DFT results

Ge2Si (C2/m), Mn substituting for Si (next to 4 Ge), 25% Mn | WC | total spin magnetic moment of the cell: 3.046 μB | max. atomic spin moment ms: 3.182 μB
Y2HfSiO7 (Cm, monoclinic) | HSE06@PBE | computed band gap: 6.45 eV
ZrSe3 (P2_1/m, monoclinic) | DFT-LDA (remark: doubtful: it includes the strain energy of another functional's geometry) | ΔHf: -1.10 eV per atom
Ru, (10-10)-oriented film, about 12 Å thick, with copper in place of the outermost ruthenium | DFT-LDA | work function Φ: 5.33 eV
Hf2TiN3(001) surface (Immm, orthorhombic), film 18.9 angstroms in thickness | PET-MAD-S 1.6 (machine-learned potential) | surface energy per unit area: 2.99 J/m^2
6H-ZnS(10-10) surface, film 11.1 angstroms in thickness | DFT (PBE) | surface energy per unit area: 0.73 J/m^2
rhombohedral Bi2Se3 (R-3m, rhombohedral), two-dimensional structure, number of layers: 1 | PET-OMat-S+D3(BJ) (machine-learned potential) | cleavage energy Ecl: 0.36 J/m^2
2H-WS2, two-dimensional structure, 5-layer | HSE06@PBE | computed smallest valence-to-conduction band gap at the same k-point: 2.275 eV; vs experiment: bulk WS2 (P63/mmc): smallest direct gap 2.0 eV (300 K, A exciton transition energy, exciton binding not added)